Calculations on trigonal In₃PbAl₈ (P-3m1) with GGA-PBE (remark: doubtful: the cell and its end members may not have kept one structure) yield an energy of mixing from InAl2 and PbAl2 in the P-3m1 structure of 8.180 meV/atom. Calculations on trigonal InPb₃Al₈ (P-3m1) with GGA-PBE (remark: doubtful: the cell and its end members may not have kept one structure) yield an energy of mixing from InAl2 and PbAl2 in the P-3m1 structure of 6.875 meV/atom.